formula & symmetry & case & functional & remark & binding energy (positive if they attract) [eV] \\
\hline
cubic Mo & Im$\bar{3}$m, No. 229 & B-H interstitial pair, 108-site cell, d(B–H) = 3.10 Å, 1 host neighbor in common, CN(B–Mo) = 6, CN(H–Mo) = 4 & RPBE on rescaled r²SCAN geometries & not checked against measurements & -0.017 \\
hexagonal Ru & P6$_3$/mmc, No. 194 & pair of substitutional manganese (replacing ruthenium) and interstitial carbon atoms, 96-site cell, d$_{pair}$ = 3.34 Å, 3 host neighbors in common, CN(C–Ru) = 6 & r2SCAN & not checked against measurements; the functionals find different magnetic states & 0.114 \\